Relaxed structures from a DFT study of O on N's site next to interstitial H in AlN (P63mc)

They can include metastable forms and reference structures, such as a clean host or a free molecule. Learned potentials proposed many of the starting structures, and made any amorphous part.

A periodic cell (Al80HN79O), relaxed in HSE06:
161
Lattice="-12.4285 0 0 6.2142 -5.3817 9.9579 -1.5536 13.4542 0" pbc="T T T"
Al -9.322 1.795 0.002
Al -6.215 1.799 0.009
Al -3.102 1.799 0.008
Al -7.767 4.483 0
Al -4.656 4.483 0.002
Al -10.874 9.866 0
Al -4.653 9.863 0.002
Al -1.546 9.864 0.007
Al -9.323 12.561 0.006
Al -6.213 12.567 0.006
Al -3.104 12.555 0.011
N -10.873 -0.904 1.898
N -7.771 -0.893 1.907
N -4.657 -0.89 1.907
N -1.547 -0.904 1.906
N -9.326 1.802 1.906
N -6.216 1.797 1.908
N -3.098 1.798 1.908
N 0.002 1.773 1.874
N -10.877 4.492 1.894
N -7.772 4.483 1.904
N -4.655 4.482 1.904
N -1.55 4.484 1.881
N -9.301 7.185 1.882
N -6.21 7.176 1.897
N -3.117 7.181 1.878
N 0.009 7.166 1.894
N -10.876 9.86 1.904
N -7.762 9.874 1.901
N -4.657 9.868 1.902
N -1.542 9.857 1.909
Al -10.85 6.29 2.384
Al -10.876 0.891 2.487
Al -7.771 0.904 2.495
Al -4.656 0.905 2.494
Al -1.549 0.891 2.491
Al -9.332 3.596 2.505
Al -6.212 3.59 2.494
Al -3.093 3.594 2.507
Al -0.006 3.564 2.459
Al -7.755 6.277 2.477
Al -4.657 6.278 2.486
Al -1.572 6.28 2.461
Al -9.313 8.981 2.476
Al -6.21 8.971 2.486
Al -3.106 8.967 2.488
Al 0.005 8.953 2.507
Al -10.875 11.656 2.491
Al -7.765 11.669 2.489
Al -4.66 11.66 2.491
Al -1.548 11.652 2.495
N -0.004 3.502 4.322
N -1.626 6.314 4.324
O -10.744 6.354 4.26
N -9.321 -1.809 4.391
N -6.214 -1.783 4.39
N -3.111 -1.795 4.391
N 0.01 -1.816 4.394
N -7.778 0.912 4.395
N -4.656 0.909 4.394
N -1.556 0.874 4.39
N 1.56 0.879 4.387
N -9.373 3.636 4.408
N -6.218 3.595 4.394
N -3.075 3.606 4.405
N -7.765 6.28 4.379
N -4.675 6.28 4.386
N 0.018 8.896 4.409
N -9.315 8.976 4.38
N -6.217 8.971 4.388
N -3.113 8.977 4.388
Al -7.774 -0.891 4.975
Al -4.657 -0.887 4.977
Al -1.55 -0.914 4.978
Al 1.558 -0.909 4.98
Al -9.338 1.816 4.979
Al -6.214 1.8 4.979
Al -3.092 1.808 4.978
Al -0.001 1.764 4.968
Al -7.781 4.485 4.981
Al -4.644 4.486 4.977
Al -1.462 4.535 4.99
Al 1.436 4.5 5.029
Al -0.043 7.062 5.032
Al -9.257 7.213 4.968
Al -6.211 7.177 4.977
Al -3.129 7.184 4.969
Al -1.54 9.836 4.982
Al 1.546 9.849 4.983
Al -7.762 9.88 4.975
Al -4.661 9.869 4.978
H 0.113 5.444 5.502
N -9.339 7.163 6.849
N -6.217 -3.594 6.875
N -3.107 -3.59 6.878
N 0.001 -3.586 6.883
N 3.11 -3.583 6.88
N -7.765 -0.897 6.875
N -4.659 -0.898 6.88
N -1.551 -0.901 6.879
N 1.555 -0.899 6.879
N -6.21 1.794 6.881
N -3.103 1.793 6.883
N 0.004 1.794 6.874
N 3.112 1.791 6.879
N -7.759 4.484 6.879
N -4.658 4.487 6.879
N -1.555 4.483 6.907
N 1.591 4.468 6.93
N -6.22 7.173 6.877
N -3.106 7.176 6.877
N 0.004 7.214 6.933
Al -6.214 -1.796 7.461
Al -3.104 -1.796 7.465
Al 0.001 -1.793 7.469
Al 3.11 -1.791 7.466
Al -7.764 0.896 7.461
Al -4.656 0.897 7.463
Al -1.548 0.895 7.462
Al 1.556 0.896 7.464
Al -6.206 3.59 7.464
Al -3.104 3.591 7.464
Al 0.005 3.588 7.483
Al 3.129 3.579 7.482
Al -7.771 6.272 7.466
Al -4.659 6.278 7.467
Al -1.552 6.282 7.486
Al 1.541 6.271 7.497
Al -6.212 8.967 7.464
Al -3.105 8.969 7.47
Al 0.001 8.991 7.489
Al 3.1 8.966 7.463
N -4.656 -4.488 9.363
N -1.553 -4.482 9.373
N 1.556 -4.47 9.388
N 4.658 -4.493 9.36
N -6.212 -1.799 9.361
N -3.105 -1.795 9.366
N 0.001 -1.792 9.372
N 3.109 -1.794 9.364
N -4.655 0.898 9.372
N -1.546 0.894 9.364
N 1.555 0.894 9.363
N 4.664 0.897 9.362
N -6.21 3.589 9.366
N -3.106 3.593 9.37
N 0.004 3.586 9.38
N 3.12 3.587 9.38
N -7.77 6.278 9.366
N -4.66 6.279 9.37
N -1.554 6.286 9.384
N 1.557 6.281 9.387
Al -6.214 -3.599 9.942
Al -4.659 -0.903 9.943
Al 4.662 -0.899 9.947
Al -6.215 1.796 9.943
Al -3.093 1.801 9.935
Al 3.106 1.793 9.948
Al 0.006 1.791 9.956
Al -1.55 4.489 9.956
Al -6.213 7.174 9.956

A periodic cell (Al80HN79O, charge +2), relaxed in HSE06:
161
Lattice="-12.4285 0 0 6.2142 -5.3817 9.9579 -1.5536 13.4542 0" pbc="T T T"
Al -12.431 1.802 0.005
Al -9.322 1.79 0.002
Al -6.217 1.79 0.003
Al -10.876 4.487 0.002
Al -7.769 4.484 0.015
Al -4.66 4.484 0.011
Al -1.553 4.488 0.002
Al -9.319 7.171 0.012
Al -6.217 7.173 0.018
Al -3.111 7.169 0.008
Al -1.552 9.805 0.003
Al -10.87 9.861 0.001
Al -7.768 9.864 0.007
Al -4.672 9.862 0.01
Al -3.162 12.59 0.003
H -12.27 12.673 1.112
N -7.776 -0.903 1.894
N -4.653 -0.897 1.892
N -1.528 -0.906 1.87
N -9.332 1.787 1.898
N -6.218 1.784 1.9
N -3.097 1.785 1.894
N 0.01 1.791 1.898
N -10.878 4.485 1.901
N -7.769 4.487 1.923
N -4.657 4.485 1.916
N -1.55 4.486 1.898
N -9.318 7.173 1.92
N -6.215 7.176 1.931
N -3.107 7.181 1.91
N 0 7.19 1.894
N -10.874 9.879 1.895
N -7.764 9.867 1.913
N -4.661 9.868 1.909
N -1.548 9.894 1.87
N -10.862 -0.887 2.105
Al -7.771 0.895 2.494
Al -4.657 0.897 2.487
Al -1.545 0.901 2.494
Al -9.327 3.589 2.486
Al -6.212 3.578 2.484
Al -3.098 3.582 2.484
Al -0.003 3.594 2.492
Al -10.882 6.278 2.484
Al -7.767 6.278 2.508
Al -4.658 6.277 2.501
Al -1.548 6.278 2.482
Al -9.321 8.97 2.484
Al -6.214 8.97 2.503
Al -3.106 8.973 2.484
Al 0.006 8.976 2.492
Al -1.582 11.646 2.544
Al -7.761 11.668 2.484
Al -4.661 11.664 2.486
Al -10.876 0.961 2.566
Al -10.822 11.634 2.559
N -9.314 -1.795 4.43
N -6.213 -1.78 4.381
N -3.097 -1.781 4.379
N 0.001 -1.792 4.414
N -7.773 0.897 4.393
N -4.656 0.896 4.387
N -1.546 0.892 4.388
N 1.55 0.907 4.435
N -9.33 3.58 4.388
N -6.212 3.576 4.384
N -3.097 3.579 4.382
N -0.002 3.584 4.391
N -4.663 6.282 4.431
N -1.549 6.275 4.38
N 1.544 6.276 4.385
N -9.332 8.978 4.384
N -6.212 8.969 4.431
N -3.094 8.98 4.378
N -0.003 8.976 4.388
N -7.764 6.281 4.457
Al -7.77 4.446 4.947
Al -9.355 7.191 4.947
Al -7.761 -0.888 4.998
Al -4.655 -0.892 4.976
Al -1.552 -0.888 5
Al 1.556 -0.892 5.012
Al -9.318 1.793 5
Al -6.211 1.781 4.975
Al -3.101 1.787 4.977
Al -0.008 1.8 5.005
Al -4.652 4.456 4.951
Al -1.552 4.482 4.976
Al 1.546 4.48 4.975
Al -6.204 7.182 4.976
Al -3.083 7.186 4.954
Al -0.006 7.177 4.972
Al -7.786 9.888 4.954
Al -4.637 9.887 4.958
Al -1.548 9.869 4.998
Al 1.546 9.867 4.997
N -6.243 -3.56 6.85
N -4.65 4.443 6.85
N -3.083 -3.565 6.855
N 0.002 -3.585 6.891
N 3.1 -3.586 6.89
N -7.772 -0.889 6.891
N -4.657 -0.902 6.879
N -1.546 -0.892 6.893
N 1.551 -0.896 6.902
N -6.213 1.783 6.879
N -3.1 1.781 6.88
N -0.003 1.796 6.898
N 3.104 1.788 6.896
N -7.775 4.445 6.864
N -1.555 4.485 6.881
N 1.551 4.484 6.88
N -9.356 7.189 6.862
N -3.08 7.187 6.853
N -0.003 7.181 6.875
N -6.227 7.167 7.06
Al -7.866 6.22 7.25
Al -6.204 3.564 7.449
Al -4.543 6.202 7.377
Al -6.22 9.111 7.38
Al -6.222 -1.769 7.471
Al -3.096 -1.773 7.477
Al 0.001 -1.792 7.488
Al 3.104 -1.788 7.479
Al -7.769 0.898 7.478
Al -4.655 0.893 7.469
Al -1.55 0.896 7.487
Al 1.547 0.895 7.484
Al -3.09 3.561 7.469
Al -0.005 3.585 7.477
Al 3.085 3.567 7.466
Al -1.538 6.275 7.466
Al 1.526 6.273 7.458
Al -3.098 8.976 7.467
Al -0.003 8.971 7.476
Al 3.095 8.988 7.456
Al -6.203 7.181 9.078
N -4.678 -4.47 9.302
O -7.799 6.261 9.26
N -4.655 6.255 9.299
N -1.566 -4.493 9.364
N 1.555 -4.489 9.371
N 4.677 -4.497 9.356
N -6.214 -1.796 9.368
N -3.11 -1.801 9.376
N -0.002 -1.796 9.387
N 3.11 -1.795 9.377
N -4.66 0.901 9.372
N -1.554 0.895 9.388
N 1.551 0.901 9.386
N 4.661 0.906 9.377
N -6.217 3.609 9.352
N -3.109 3.586 9.374
N -0.001 3.587 9.38
N 3.108 3.604 9.37
N -1.56 6.277 9.368
N 1.565 6.274 9.361
Al 3.103 -3.584 9.957
Al -6.211 1.791 9.955
Al -3.111 7.177 9.957
Al -0.008 7.177 9.957

A periodic cell (Al80HN79O, charge +1, net moment 1 μB), relaxed in HSE06:
161
Lattice="-12.4285 0 0 6.2142 -5.3817 9.9579 -1.5536 13.4542 0" pbc="T T T"
Al -12.409 1.788 0
Al -7.764 4.487 0.004
Al -9.32 7.179 0.005
Al -6.212 7.177 0.005
Al -7.768 9.869 -0.001
Al -4.667 9.867 0.002
H -12.607 12.452 1.246
N -7.77 -0.901 1.894
N -4.65 -0.896 1.892
N -1.525 -0.912 1.88
N -9.327 1.79 1.896
N -6.212 1.786 1.895
N -3.088 1.785 1.892
N 0.019 1.789 1.899
N -10.876 4.489 1.896
N -7.764 4.488 1.91
N -4.652 4.485 1.903
N -1.546 4.488 1.893
N -9.319 7.178 1.909
N -6.211 7.178 1.913
N -3.105 7.181 1.9
N 0.002 7.197 1.89
N -10.873 9.888 1.893
N -7.762 9.87 1.903
N -4.659 9.87 1.902
N -1.552 9.899 1.878
N -10.856 -0.885 2.314
Al -7.769 0.896 2.49
Al -4.652 0.899 2.483
Al -1.536 0.895 2.492
Al -9.322 3.59 2.478
Al -6.207 3.58 2.474
Al -3.094 3.584 2.478
Al 0.001 3.592 2.487
Al -10.881 6.282 2.477
Al -7.764 6.281 2.493
Al -4.657 6.278 2.489
Al -1.546 6.282 2.476
Al -9.321 8.976 2.476
Al -6.212 8.971 2.492
Al -3.105 8.973 2.479
Al 0.006 8.987 2.489
Al -7.758 11.669 2.482
Al -4.658 11.664 2.486
Al -10.865 0.958 2.583
Al -10.817 11.641 2.58
Al -1.587 11.642 2.598
N -6.207 -1.781 4.38
N -3.101 -1.782 4.38
N -7.768 0.898 4.393
N -4.652 0.898 4.384
N -1.544 0.892 4.391
N -9.327 3.585 4.378
N -6.207 3.577 4.371
N -3.096 3.583 4.376
N -0.002 3.589 4.388
N -7.764 6.281 4.422
N -4.662 6.281 4.406
N -1.548 6.279 4.374
N 1.543 6.277 4.375
N -9.327 8.978 4.373
N -6.21 8.97 4.409
N -3.096 8.975 4.373
N -0.001 8.979 4.389
N -9.287 -1.805 4.46
N -0.029 -1.809 4.467
N 1.555 0.934 4.462
Al -7.765 4.454 4.934
Al -4.652 4.466 4.948
Al -9.348 7.189 4.934
Al -7.749 -0.889 5.007
Al -4.654 -0.893 4.976
Al -1.563 -0.889 5.016
Al 1.558 -0.892 4.978
Al -9.311 1.803 5.006
Al -6.207 1.786 4.971
Al -3.1 1.792 4.975
Al -0.007 1.807 5.009
Al -1.552 4.487 4.972
Al 1.551 4.483 4.969
Al -6.206 7.181 4.978
Al -3.09 7.183 4.951
Al -0.004 7.179 4.969
Al -7.779 9.883 4.953
Al -4.641 9.881 4.956
Al -1.554 9.856 5.013
Al 1.556 9.861 5.003
N -6.231 -3.57 6.846
N -3.083 -3.571 6.848
N -7.771 4.446 6.835
N -4.653 4.46 6.843
N -9.355 7.191 6.834
N -3.086 7.188 6.843
N 0.005 -3.593 6.901
N 3.106 -3.592 6.896
N -7.759 -0.888 6.899
N -4.655 -0.899 6.879
N -1.554 -0.888 6.905
N 1.556 -0.896 6.888
N -6.208 1.789 6.875
N -3.102 1.791 6.878
N -0.006 1.801 6.902
N 3.114 1.794 6.899
N -1.554 4.488 6.876
N 1.555 4.486 6.875
N -0.002 7.178 6.872
N -6.229 7.167 6.976
Al -7.846 6.233 7.251
Al -6.205 3.578 7.44
Al -4.589 6.239 7.384
Al -6.211 9.052 7.387
Al -6.212 -1.784 7.472
Al -3.101 -1.785 7.478
Al 0.005 -1.791 7.473
Al 3.109 -1.789 7.467
Al -7.761 0.901 7.479
Al -4.654 0.896 7.466
Al -1.553 0.902 7.487
Al 1.552 0.896 7.47
Al -3.099 3.579 7.465
Al -0.003 3.592 7.473
Al 3.098 3.578 7.464
Al -1.548 6.281 7.462
Al 1.537 6.278 7.454
Al -3.102 8.971 7.467
Al 0.002 8.967 7.479
Al 3.107 8.978 7.451
O -7.911 6.197 9.129
N -4.654 -4.439 9.271
N -6.218 3.616 9.346
N -4.617 6.262 9.268
N -1.557 -4.488 9.365
N 1.563 -4.487 9.373
N 4.686 -4.502 9.354
N -6.21 -1.799 9.37
N -3.104 -1.794 9.376
N 0.003 -1.794 9.377
N 3.116 -1.796 9.37
N -4.66 0.904 9.368
N -1.553 0.902 9.385
N 1.555 0.9 9.375
N 4.667 0.906 9.376
N -3.111 3.591 9.37
N 0.001 3.593 9.374
N 3.111 3.6 9.369
N -1.551 6.282 9.365
N 1.564 6.28 9.36
Al -6.233 7.164 9.381
Al -3.106 -3.59 9.953
Al 0.003 -3.59 9.954
Al 3.117 -3.588 9.951
Al -4.66 -0.894 9.956
Al 1.56 -0.897 9.957
Al 4.668 -0.895 9.953
Al -6.21 1.804 9.95
Al 3.107 1.792 9.956
Al -4.659 4.504 9.951
Al 4.662 4.455 9.953
Al -3.108 7.177 9.95
Al 0 7.177 9.955
Al 3.08 7.191 9.955

A periodic cell (Al80HN79O, charge +2), relaxed in HSE06:
161
Lattice="-12.4285 0 0 6.2142 -5.3817 9.9579 -1.5536 13.4542 0" pbc="T T T"
Al -4.662 9.855 0.017
Al -1.556 9.857 0.01
Al -3.108 12.548 0.023
Al -12.411 12.566 0.019
Al -9.32 12.559 -0.001
Al -6.23 12.564 0.026
N -10.875 -0.897 1.906
N -7.767 -0.9 1.898
N -4.661 -0.9 1.91
N -1.554 -0.902 1.904
N -9.322 1.79 1.898
N -6.211 1.787 1.897
N -3.104 1.784 1.892
N -0.005 1.785 1.893
N -10.879 4.478 1.908
N -7.765 4.477 1.893
N -4.658 4.479 1.892
N -1.556 4.478 1.891
N -9.326 7.173 1.925
N -6.209 7.176 1.891
N -3.107 7.175 1.894
N -0.004 7.174 1.905
N -10.881 9.87 1.89
N -7.763 9.868 1.893
N -4.66 9.865 1.904
N -1.556 9.866 1.901
Al -10.887 6.27 2.364
Al -10.875 0.897 2.489
Al -7.765 0.894 2.485
Al -4.66 0.895 2.494
Al -1.557 0.891 2.495
Al -9.312 3.578 2.471
Al -6.207 3.579 2.479
Al -3.11 3.578 2.481
Al -0.014 3.575 2.471
Al -7.747 6.265 2.454
Al -4.658 6.271 2.476
Al -1.566 6.267 2.469
Al -9.322 8.994 2.451
Al -6.212 8.968 2.483
Al -3.108 8.966 2.489
Al -0.002 8.978 2.473
Al -10.874 11.665 2.487
Al -7.768 11.662 2.491
Al -4.662 11.658 2.5
Al -1.553 11.66 2.495
N -9.323 -1.793 4.387
N -6.216 -1.797 4.391
N -3.107 -1.796 4.394
N 0.002 -1.795 4.389
N -7.769 0.899 4.387
N -4.66 0.894 4.393
N -1.554 0.897 4.391
N 1.553 0.904 4.388
N -9.324 3.607 4.382
N -6.213 3.584 4.386
N -3.107 3.581 4.384
N -0.001 3.598 4.379
N -7.776 6.273 4.367
N -4.66 6.271 4.379
N -1.543 6.268 4.375
O 1.551 6.283 4.355
N -9.334 8.982 4.364
N -6.217 8.965 4.384
N -3.104 8.964 4.386
N 0.01 8.958 4.378
Al -9.282 7.222 4.831
Al -7.768 -0.895 4.975
Al -4.659 -0.898 4.98
Al -1.554 -0.899 4.982
Al 1.552 -0.893 4.975
Al -9.319 1.788 4.972
Al -6.212 1.787 4.976
Al -3.11 1.788 4.982
Al -0.004 1.784 4.976
Al 1.545 4.417 4.971
Al -7.751 4.474 4.96
Al -4.657 4.477 4.972
Al -1.567 4.475 4.976
Al -6.201 7.176 4.96
Al -3.113 7.174 4.966
Al -0.064 7.206 4.973
Al -7.758 9.873 4.963
Al -4.658 9.866 4.975
Al -1.56 9.872 4.973
Al 1.545 9.881 4.967
H -9.287 6.034 6.587
N -9.349 7.052 6.78
N -0.016 7.175 6.848
N -6.222 -3.622 6.866
N -3.104 -3.587 6.874
N 0.004 -3.59 6.869
N 3.115 -3.622 6.866
N -7.769 -0.908 6.876
N -4.665 -0.906 6.884
N -1.551 -0.897 6.881
N 1.559 -0.904 6.873
N -6.217 1.789 6.881
N -3.109 1.789 6.886
N 0.004 1.795 6.874
N 3.107 1.8 6.872
N -7.775 4.508 6.873
N -4.662 4.484 6.877
N -1.554 4.483 6.875
N 1.557 4.518 6.853
N -6.187 7.184 6.864
N -3.102 7.178 6.864
Al -6.217 -1.802 7.462
Al -3.103 -1.794 7.465
Al 0.001 -1.794 7.464
Al 3.107 -1.8 7.462
Al -7.77 0.889 7.463
Al -4.662 0.889 7.47
Al -1.553 0.894 7.468
Al 1.556 0.89 7.463
Al -6.207 3.575 7.462
Al -3.11 3.58 7.468
Al -0.011 3.576 7.465
Al 3.11 3.576 7.478
Al -7.617 6.254 7.537
Al -4.635 6.276 7.463
Al -1.579 6.272 7.466
Al 1.418 6.257 7.543
Al -6.197 8.976 7.468
Al -3.105 8.972 7.464
Al -0.013 8.977 7.47
Al 3.108 9.001 7.477
N 4.66 -4.517 9.342
N -4.659 -4.489 9.364
N -1.552 -4.488 9.363
N 1.553 -4.495 9.36
N -6.218 -1.81 9.363
N -3.107 -1.798 9.369
N 0.002 -1.8 9.362
N 3.108 -1.811 9.358
N -4.663 0.892 9.386
N -1.552 0.897 9.373
N 1.556 0.891 9.361
N 4.657 0.891 9.365
N -6.221 3.589 9.363
N -3.107 3.587 9.373
N 0.007 3.591 9.358
N 3.103 3.591 9.365
N -7.762 6.283 9.38
N -4.66 6.28 9.361
N -1.55 6.279 9.36
N 1.545 6.279 9.384
Al -4.663 -0.915 9.941
Al -1.549 -0.905 9.946
Al 1.555 -0.905 9.949
Al 4.656 -0.907 9.947
Al -6.226 1.793 9.941
Al -3.102 1.793 9.946
Al 0.007 1.79 9.947
Al -4.663 4.488 9.947
Al -6.212 -3.601 9.954
Al -3.102 -3.591 9.954
Al -0.001 -3.59 9.955
Al 3.102 -3.598 9.955
Al 3.104 1.787 9.952
Al -1.549 4.486 9.95

A periodic cell (Al80HN79O, charge +1, net moment 1 μB), relaxed in HSE06:
161
Lattice="-12.4285 0 0 6.2142 -5.3817 9.9579 -1.5536 13.4542 0" pbc="T T T"
Al -6.214 1.794 0.001
Al -3.105 1.794 0.001
Al -7.765 9.87 0.001
Al -4.658 9.866 0.009
Al -1.553 9.87 0
Al -9.323 12.561 0.002
Al -6.215 12.562 0.011
Al -3.104 12.559 0.011
N -10.874 -0.899 1.897
N -7.767 -0.896 1.901
N -4.659 -0.896 1.905
N -1.552 -0.899 1.905
N -9.322 1.795 1.9
N -6.213 1.793 1.9
N -3.105 1.792 1.9
N 0 1.787 1.891
N -10.874 4.489 1.907
N -7.766 4.484 1.898
N -4.659 4.484 1.898
N -1.555 4.483 1.891
N -9.316 7.178 1.905
N -6.212 7.177 1.899
N -3.11 7.179 1.892
N 0.006 7.173 1.908
N -10.874 9.867 1.899
N -7.765 9.868 1.901
N -4.659 9.867 1.904
N -1.551 9.865 1.901
Al -10.867 6.282 2.388
Al -10.874 0.894 2.484
Al -7.766 0.898 2.488
Al -4.659 0.898 2.492
Al -1.554 0.895 2.489
Al -9.315 3.584 2.48
Al -6.21 3.585 2.486
Al -3.108 3.585 2.486
Al -0.008 3.577 2.463
Al -7.757 6.274 2.477
Al -4.659 6.277 2.483
Al -1.565 6.276 2.464
Al -9.318 8.981 2.478
Al -6.212 8.971 2.489
Al -3.107 8.97 2.488
Al 0.002 8.976 2.482
Al -10.874 11.664 2.486
Al -7.767 11.665 2.49
Al -4.66 11.661 2.494
Al -1.551 11.661 2.49
O 1.592 6.301 4.335
N -9.321 -1.795 4.387
N -6.216 -1.792 4.39
N -3.108 -1.794 4.392
N 0.005 -1.799 4.389
N -7.77 0.904 4.389
N -4.66 0.898 4.392
N -1.554 0.894 4.39
N 1.556 0.898 4.386
N -9.334 3.61 4.387
N -6.215 3.588 4.388
N -3.103 3.589 4.389
N 0.001 3.574 4.359
N -7.777 6.275 4.381
N -4.664 6.276 4.385
N -1.565 6.286 4.359
N 0.013 8.947 4.387
N -9.328 8.964 4.382
N -6.217 8.968 4.389
N -3.106 8.97 4.388
Al -7.769 -0.893 4.977
Al -4.66 -0.896 4.98
Al -1.553 -0.901 4.978
Al 1.555 -0.897 4.977
Al -9.322 1.794 4.975
Al -6.212 1.794 4.98
Al -3.107 1.793 4.98
Al -0.001 1.78 4.974
Al 1.534 4.439 4.987
Al -7.762 4.481 4.979
Al -4.659 4.482 4.976
Al -1.551 4.485 4.972
Al -9.265 7.208 4.981
Al -6.209 7.176 4.975
Al -3.12 7.18 4.974
Al -0.05 7.182 4.988
Al -7.764 9.873 4.977
Al -4.661 9.868 4.978
Al -1.553 9.865 4.977
Al 1.553 9.873 4.979
H 0.04 5.405 5.807
N -6.217 -3.593 6.875
N -3.106 -3.59 6.877
N 0.003 -3.59 6.875
N 3.109 -3.586 6.875
N -7.767 -0.896 6.878
N -4.66 -0.899 6.883
N -1.552 -0.898 6.879
N 1.555 -0.896 6.876
N -6.212 1.794 6.883
N -3.106 1.792 6.883
N 0.003 1.797 6.874
N 3.108 1.797 6.875
N -7.764 4.485 6.876
N -4.66 4.485 6.878
N -1.557 4.482 6.888
N 1.567 4.491 6.881
N -9.335 7.167 6.854
N -6.218 7.174 6.873
N -3.104 7.175 6.873
N 0.012 7.183 6.881
Al -6.215 -1.795 7.465
Al -3.105 -1.796 7.466
Al 0.001 -1.793 7.466
Al 3.108 -1.79 7.466
Al -7.766 0.896 7.465
Al -4.66 0.894 7.469
Al -1.552 0.895 7.466
Al 1.555 0.896 7.465
Al -6.21 3.588 7.467
Al -3.116 3.583 7.471
Al -0.004 3.578 7.483
Al 3.127 3.58 7.475
Al -7.764 6.275 7.468
Al -4.661 6.279 7.466
Al -1.565 6.28 7.483
Al 1.562 6.283 7.502
Al -6.213 8.969 7.465
Al -3.107 8.971 7.467
Al 0.003 8.991 7.476
Al 3.105 8.973 7.467
N -4.659 -4.486 9.364
N -1.552 -4.485 9.367
N 1.555 -4.485 9.369
N 4.659 -4.491 9.362
N -6.214 -1.797 9.368
N -3.106 -1.795 9.369
N 0.002 -1.795 9.366
N 3.107 -1.796 9.365
N -4.659 0.898 9.38
N -1.55 0.898 9.369
N 1.554 0.897 9.364
N 4.66 0.899 9.369
N -6.214 3.59 9.37
N -3.105 3.59 9.372
N 0.004 3.59 9.372
N 3.108 3.591 9.368
N -7.771 6.281 9.364
N -4.66 6.28 9.365
N -1.551 6.283 9.372
N 1.555 6.28 9.379
Al -6.214 -3.594 9.949
Al -4.659 -0.904 9.945
Al 4.658 -0.899 9.948
Al -6.218 1.798 9.946
Al -3.098 1.797 9.945
Al -3.106 -3.59 9.954
Al -1.55 -0.9 9.952
Al 1.554 -0.899 9.954
Al 0.005 1.792 9.957
Al 3.104 1.794 9.952
Al -4.66 4.489 9.955
Al -6.214 7.176 9.955
